r2SCAN+rVV10 predicts that an O atom (bonded to W) of intact adsorbed WOF4 on hydroxylated α-Al2O3(0001), with 15.3 bridging OH per nm² (coverage 0.73 per nm²) has a bond length O-W of 1.68 Å and a height above the adsorbate-free surface's top heavy atom of 4.3 Å.